DFT results

## TiCuSi [Pnma], (210) face, slab: large
the study of adsorption in BEEF-vdW (on RPBE's structures) results
spread of the adsorption energy of H over BEEF-vdW's ensemble: 0.06 eV